Computed values

According to HSE, ZrFeRhGa (space group No. 216) (at 3 GPa) (remark: without LO-TO splitting) has a highest zone-center phonon frequency of 258 cm-1.
At the GGA-PBEsol level, Cu4SSeTe2 (space group P3m1) shows a density of states within about 0.2 eV of the Fermi level of 0.696 states/eV per atom.